Simulation summary

rhombohedral lanthanum aluminate (R$\bar{3}$c, #167), substitutional Be impurity at the La site (Be$_{\mathrm{La}}$) by DD-RSH-CAM => distance from the Be atom to its nearest neighbour, O (charge +1) 1.65 Å, displacement of the Be atom from the lattice site (charge +1) 1.23 Å, distance from the Be atom to its nearest neighbour, O (charge 0) 1.55 Å, displacement of the Be atom from the lattice site (charge 0) 1.41 Å, distance from the Be atom to its nearest neighbour, O (charge -1) 1.54 Å, displacement of the Be atom from the lattice site (charge -1) 1.41 Å
PbZrO3 (Pbam), Be on Zr's site by hybrid DFT (HSE06) => distance from the Be atom to its nearest neighbour, O (charge 0) 1.56 Å, displacement of the Be atom from the lattice site (charge 0) 1.08 Å, distance from the Be atom to its nearest neighbour, O (charge -2) 1.58 Å, displacement of the Be atom from the lattice site (charge -2) 1.04 Å
α-gallium oxide, substitutional Be impurity at the Ga site (Be$_{\mathrm{Ga}}$) by DD-RSH-CAM => distance from the Be atom to its nearest neighbour, O (charge +3) 1.55 Å, displacement of the Be atom from the lattice site (charge +3) 0.86 Å, distance from the Be atom to its nearest neighbour, O (charge +2) 1.62 Å, displacement of the Be atom from the lattice site (charge +2) 0.57 Å, distance from the Be atom to its nearest neighbour, O (charge +1) 1.63 Å, displacement of the Be atom from the lattice site (charge +1) 0.55 Å